Calculated properties

## ZrPd3 in No. 221, in the TiPd3 lattice
optPBE-vdW results
theoretical VBM–CBM gap: 0.0 eV

## BAl4Sb3As2 in No. 160
optB88-vdW results
theoretical VBM–CBM gap: 0.0 eV

## BaTeSe2 in No. 99, (001) biaxial strain, ε = +1%
LAK results
theoretical VBM–CBM gap: 0.0 eV

## Ba2ZnO3 in Immm, on the lattice of Sr2ZnO3
r2SCAN results
theoretical VBM–CBM gap: 0.7 eV

## B2 NiMn, uniaxial [111] strain of +4.5%
r2SCAN results
theoretical VBM–CBM gap: 0.0 eV
experiment: unstrained NiMn (L1_0, P4/mmm): band gap = 0 eV (a metal, no gap)

## BaTiO3 in No. 148, in the BaZrO3 lattice
HSE06 results
theoretical VBM–CBM gap: 5.0 eV
experiment: unstrained BaTiO3 (tetragonal, P4mm): band gap = 3.2 eV (approximate)

## CsInBiH in P3m1
HSE06 results
theoretical VBM–CBM gap: 0.4 eV

## AgCu2PS4 in No. 31, (001) biaxial strain, ε_∥ = +1.6%, ε_⊥ = 0
B3PW91 results
theoretical VBM–CBM gap: 2.7 eV

## Lu3CuO6 in No. 2
HSE12 results
theoretical VBM–CBM gap: 2.6 eV

## Ru2NiAl3 in No. 65, in the Ru2PtAl3 lattice
PBEsol results
theoretical VBM–CBM gap: 0.0 eV

## ScGaAl2N4 in No. 6, (100) biaxial strain, ε = -1%
DD-RSH-CAM results
theoretical VBM–CBM gap: 4.9 eV

## BaCo2Ge2 in I4/mmm
HSEsol results
theoretical VBM–CBM gap: 0.0 eV

## Cs2SbOF5 in No. 107
HSE06 results
theoretical VBM–CBM gap: 5.0 eV

## In3AlAs4 in P3m1, +1.5% biaxial strain in the (0001) plane
HSE06 results
theoretical VBM–CBM gap: 0.7 eV

## Hf2VMo2 in R-3m, +1.2% uniaxial strain along [11-20]
LDA results
theoretical VBM–CBM gap: 0.0 eV

## Sc2Ru3Ga in No. 65
WC results
theoretical VBM–CBM gap: 0.0 eV

## TiPd2 in No. 139, uniaxial [001] strain of -2%
r2SCAN results
theoretical VBM–CBM gap: 0.0 eV

## ZnAl2SnAs4 in No. 121
r2SCAN50 results
theoretical VBM–CBM gap: 3.7 eV

## MgCN2 in R-3m, +1% uniaxial strain along [0001]
TASK results
theoretical VBM–CBM gap: 5.2 eV

## chalcopyrite CuBSe2, -4.5% [001] uniaxial strain, lateral dimensions fixed
HSE06 results
theoretical VBM–CBM gap: 2.1 eV

## Zr3Pt in No. 223, in the Ti3Pt lattice
r2SCAN results
theoretical VBM–CBM gap: 0.0 eV

## Co2AgAl in No. 156, uniaxial [1-100] strain of +2%
WC results
theoretical VBM–CBM gap: 0.0 eV

## YZr4O9 in No. 1
HSE06 results
theoretical VBM–CBM gap: 0.0 eV

## In7Pb2 in No. 162
vdW-DF-cx results
theoretical VBM–CBM gap: 0.0 eV